otherwise clean Si(001)-2×1 with one As atom in the nearest top site of the same kind that isn't bonded to the site, reaction Cl* + H* → HCl(g) (recombinative desorption) at the two atoms of one dimer (Si-Cl and Si-H), 2.36 nm² cell by r2SCAN+rVV10 (remark: not checked against measurements) => reaction energy (to the separated products) 2.96 eV, reaction energy (to the adsorbed products, before desorption) 2.73 eV, desorption energy of the gaseous product 0.23 eV
α-quartz silicon(IV) oxide (P3_221, no. 154), P_Si–N_O center, charge 0, atom: N with 1 P at 1.52 Å and 1 Si at 1.65 Å, part of the defect by DFT (r2SCAN) => Bader charge of N (ground state) -2.14 e
a free-standing (010) film of 6 cation layers cut from monoclinic (P21/c) ZrO2, with 1 × (3 O replaced by 2 N) on each face per 27 Å² cell by one-shot HSE06 on r2SCAN+rVV10 orbitals and geometries (remark: not checked against measurements) => surface energy (mean of both faces, relative to the crystal and free NH3 and H2O at 0 K) 4.62 J/m², energy relative to the bulk monoclinic (P21/c) phase and free NH3 and H2O at 0 K 1287.8 meV per cation, energy change from the bare film (per 3 O replaced by 2 N, taking up NH3 and giving off H2O, negative if favorable) 5.560 eV, change in ionisation energy from the bare film (from the bulk band edge, mean of both faces) 0.00 eV
amorphous Si4O5N2, reaction Si-N + H2O → Si-OH + H-N of one molecule with one Si-N bond, at one 1.75 Å bond picked for a low transition state, with the attacked Si bonded to 2 O and 2 N, and the leaving N to 3 Si at angles of 115° and 129° to the bond, in the product by r2SCAN+rVV10 (remark: a learned potential made the glass; the attacked bond doesn't fully break) => Bader charge of the attacked Si 3.19 e, Bader charge of the leaving N -2.03 e, Bader charge of the molecule's O -1.44 e, Bader charge of the transferred H 0.50 e
monoclinic indium gallium zinc oxide (P2/m, no. 10), Sn_Ga–N_O center, Ga and Zn ordered in rows, charge +1, spin 1/2, on the O site with 2 Ga and 2 Zn at a mean 2.03 Å, about C1 symmetry, nucleus: N with 1 Ga at 1.92 Å, 1 Zn at 1.98 Å and 1 Sn at 2.03 Å, part of the defect and with the most spin by PBEsol on HSE06 geometries => isotropic ¹⁴N hyperfine coupling a 21.5 MHz, axial ¹⁴N hyperfine coupling b (A∥ = a + 2b) 32.0 MHz, quadrupole coupling eQVzz/h of ¹⁴N 3.01 MHz, net spin on the atom (in its Voronoi cell) 0.687 electrons
reaction Ti(HN(CH3)2)(NH2)(Cp)* → Ti(NH2)(Cp)* + HN(CH3)2* on N/Ti-terminated TiN(100) by RPBE//rev-vdW-DF2 (remark: this method puts whole depositions too far uphill) => reaction energy (each species adsorbed separately) -0.45 eV
phenol adsorbed on Ru(0001), with a quarter layer of O in hcp hollows (2×2), coverage 0.99 per nm², intact by r2SCAN+rVV10 (remark: not checked against measurements) => adsorption energy (negative if bound) -1.24 eV
monoclinic gallia, V_O–C_O center, in its lowest form at each charge by hybrid DFT (HSE06) (remark: not checked against measurements) => lowest principal value of the elastic dipole (positive if it expands the crystal) (charge 0) 10.0 eV, middle principal value of the elastic dipole (positive if it expands the crystal) (charge 0) 10.5 eV, highest principal value of the elastic dipole (positive if it expands the crystal) (charge 0) 13.7 eV